Calculated properties

Compound & Space group & Functional & Result \\
\hline
monoclinic Y$_{8}$CoIr$_{2}$ & C2/m, no. 12 & r2SCAN & Y–Co nearest-neighbor distance 2.63 Å; Y–Ir nearest-neighbor distance 2.79 Å \\
tetragonal BaSr$_{2}$Ag$_{3}$ & P4/mmm, no. 123 & r2SCAN & Sr–Ag nearest-neighbor distance 3.35 Å; Ba–Ag nearest-neighbor distance 3.55 Å \\
Ba3CuTi2O8 & C2/m & r²SCAN+U & Ti–O nearest-neighbor distance 1.78 Å; Cu–O nearest-neighbor distance 1.98 Å; Ba–O nearest-neighbor distance 2.48 Å \\
orthorhombic Ca$_{2}$Mg$_{3}$Ga$_{4}$ & Cmce, no. 64 & r2SCAN & Mg–Ga nearest-neighbor distance 2.74 Å; Ca–Ga nearest-neighbor distance 3.09 Å \\
triclinic Pt$_{2}$Ag$_{4}$Au$_{3}$ & P$\bar{1}$, no. 2 & r2SCAN & Pt–Pt nearest-neighbor distance 2.82 Å; Ag–Ag nearest-neighbor distance 2.84 Å; Ag–Au nearest-neighbor distance 2.85 Å; Pt–Au nearest-neighbor distance 2.86 Å \\
orthorhombic Pd$_{6}$Ag$_{5}$Ga & Immm, no. 71 & r2SCAN & Pd–Ga nearest-neighbor distance 2.55 Å; Pd–Ag nearest-neighbor distance 2.70 Å \\
orthorhombic Zr$_{2}$Rh & Cmcm, no. 63 & r2SCAN & Zr–Rh nearest-neighbor distance 2.80 Å \\
monoclinic Ca$_{2}$InAlF$_{8}$ & P2/m, no. 10 & r2SCAN & Al–F nearest-neighbor distance 1.80 Å; Ca–F nearest-neighbor distance 2.25 Å; In–F nearest-neighbor distance 2.41 Å \\
tetragonal Ba$_{2}$RhGa$_{7}$ & P$\bar{4}$m2, no. 115 & r2SCAN & Ga–Ga nearest-neighbor distance 2.56 Å; Rh–Ga nearest-neighbor distance 2.56 Å; Ba–Rh nearest-neighbor distance 3.45 Å \\
monoclinic Sr$_{2}$ScSbO$_{6}$ & C2/m, no. 12 & r2SCAN & Sb–O nearest-neighbor distance 1.98 Å; Sc–O nearest-neighbor distance 2.09 Å; Sr–O nearest-neighbor distance 2.54 Å \\
Ba8RhAu2Zn & P2/m & r2SCAN & Ba–Rh nearest-neighbor distance 3.06 Å; Ba–Au nearest-neighbor distance 3.28 Å; Ba–Zn nearest-neighbor distance 3.34 Å \\
orthorhombic CaAuInGa & Cmc2$_{1}$, no. 36 & r2SCAN & Au–Ga nearest-neighbor distance 2.73 Å; Au–In nearest-neighbor distance 2.82 Å; Ca–Au nearest-neighbor distance 3.08 Å \\
orthorhombic Ba$_{2}$Ti$_{2}$O$_{5}$ & Imma, no. 74 & r²SCAN+U & Ti–O nearest-neighbor distance 1.89 Å; Ba–O nearest-neighbor distance 2.74 Å \\
monoclinic Ag$_{7}$TaS$_{6}$ & Cm, no. 8 & r2SCAN & Ta–S nearest-neighbor distance 2.28 Å; Ag–S nearest-neighbor distance 2.47 Å \\
tetragonal SrMnSi & P4/nmm, no. 129 & r2SCAN & Mn–Si nearest-neighbor distance 2.61 Å; Sr–Si nearest-neighbor distance 3.24 Å \\
ScPd4Ga & C2/m & r2SCAN & Pd–Ga nearest-neighbor distance 2.63 Å; Sc–Pd nearest-neighbor distance 2.69 Å \\
cubic Mg$_{2}$NiPd & Fm$\bar{3}$m, no. 225 & r2SCAN & Mg–Ni nearest-neighbor distance 2.68 Å; Mg–Pd nearest-neighbor distance 2.68 Å \\
triclinic C$_{12}$H$_{9}$Br$_{2}$NO$_{2}$S & P$\bar{1}$, no. 2 & r²SCAN+rVV10 & H–N nearest-neighbor distance 1.02 Å; C–H nearest-neighbor distance 1.08 Å; C–C nearest-neighbor distance 1.38 Å; O–S nearest-neighbor distance 1.44 Å; C–Br nearest-neighbor distance 1.90 Å \\
Ba5Sr3Ir2 & Ibam & r2SCAN & Ba–Ir nearest-neighbor distance 2.83 Å; Sr–Ir nearest-neighbor distance 2.97 Å; Ba–Ba nearest-neighbor distance 4.19 Å \\
monoclinic Ba$_{2}$Sr$_{3}$Ag$_{2}$ & C2/m, no. 12 & r2SCAN & Sr–Ag nearest-neighbor distance 3.31 Å; Ba–Ag nearest-neighbor distance 3.47 Å \\
La3Fe & Cmcm & r2SCAN & La–Fe nearest-neighbor distance 2.97 Å \\
orthorhombic AgBiNpS$_{4}$ & Imma, no. 74 & r²SCAN+rVV10 & Ag–S nearest-neighbor distance 2.57 Å; Np–S nearest-neighbor distance 2.67 Å; Bi–S nearest-neighbor distance 2.81 Å \\
monoclinic Cs$_{4}$AuBr$_{7}$ & C2/m, no. 12 & r²SCAN+rVV10 & Au–Br nearest-neighbor distance 2.44 Å; Br–Br nearest-neighbor distance 2.78 Å; Cs–Br nearest-neighbor distance 3.48 Å \\
cubic Y$_{2}$FeGa$_{6}$ & Fm$\bar{3}$m, no. 225 & r2SCAN & Fe–Ga nearest-neighbor distance 2.43 Å; Y–Ga nearest-neighbor distance 3.07 Å \\
trigonal InGaSeS & P3m1, no. 156 & r²SCAN+rVV10 & Ga–S nearest-neighbor distance 2.40 Å; In–Se nearest-neighbor distance 2.60 Å \\
Ra2SrBi2 & Cmc21 & r²SCAN+rVV10 & Sr–Bi nearest-neighbor distance 3.27 Å; Ra–Bi nearest-neighbor distance 3.61 Å \\
monoclinic Ba$_{2}$SrTcO$_{6}$ & P2$_{1}$/c, no. 14 & r2SCAN & Tc–O nearest-neighbor distance 1.90 Å; Sr–O nearest-neighbor distance 2.41 Å; Ba–O nearest-neighbor distance 2.71 Å \\
triclinic C$_{12}$H$_{14}$Cl$_{2}$N$_{6}$O$_{4}$ & P$\bar{1}$, no. 2 & r²SCAN+rVV10 & H–N nearest-neighbor distance 1.02 Å; C–H nearest-neighbor distance 1.08 Å; O–N nearest-neighbor distance 1.21 Å; C–O nearest-neighbor distance 1.22 Å; N–N nearest-neighbor distance 1.34 Å; C–C nearest-neighbor distance 1.39 Å \\
tetragonal Rh$_{4}$Zn$_{2}$GaSi & P4/mmm, no. 123 & r2SCAN & Rh–Si nearest-neighbor distance 2.54 Å; Rh–Zn nearest-neighbor distance 2.54 Å; Rh–Ga nearest-neighbor distance 2.60 Å \\
tetragonal Ba$_{2}$SnBi$_{4}$ & I4/mmm, no. 139 & r²SCAN+rVV10 & Ba–Sn nearest-neighbor distance 3.45 Å; Bi–Bi nearest-neighbor distance 3.45 Å \\
monoclinic AgTe$_{2}$Cl & P2$_{1}$/c, no. 14 & r²SCAN+rVV10 & Ag–Cl nearest-neighbor distance 2.58 Å; Te–Te nearest-neighbor distance 2.76 Å \\
Hf2MnPt9 & P4/mmm & r2SCAN & Hf–Pt nearest-neighbor distance 2.78 Å; Mn–Pt nearest-neighbor distance 2.79 Å; Pt–Pt nearest-neighbor distance 2.79 Å \\